Simulation summary

Calculations on ThP2O7 in Pa-3 with r²SCAN yield an electron effective mass m$_{n}$* (density of states) of 27 m₀, a conduction-band effective DOS at room temperature of 3.4e+21 per cm³, a CB1–CB2 separation of 0.00 eV, a hole effective mass m$_{h}$* of 13 m₀, a density of states effective mass of holes of 20 m₀ and an effective density of states in the valence band at room temperature of 2.3e+21 per cm³.